Simulation summary

* hexagonal ZnTe [P6422, hexagonal], Ta substitutional on Zn, substituted fraction x = 1/12: DFT-HSE06 substitution energy 2.3 eV
* orthorhombic ordered In0.25Ga0.25Al0.5Sb [Amm2, orthorhombic], Ge substitutional on Ga (site 2 of 2), substituted fraction x = 1/4: DFT-HSE06 (remark: doubtful) substitution energy 1.3 eV
* tetragonal Fe3CoAl4 [P4/mmm, tetragonal], In substitutional on Al (next to 4 Co and 4 Fe), substituted fraction x = 1/16: BEEF-vdW (remark: doubtful: it includes the strain energy of another functional's geometry) substitution energy 2.2 eV
* monoclinic Ti5MnIr6 [P2/m, monoclinic], vanadium substitutional on Ti (next to 8 Ir and 4 Ti), substituted fraction x = 1/10: PET-OMat-S (machine-learned potential) (remark: not the ground state) substitution energy 0.9 eV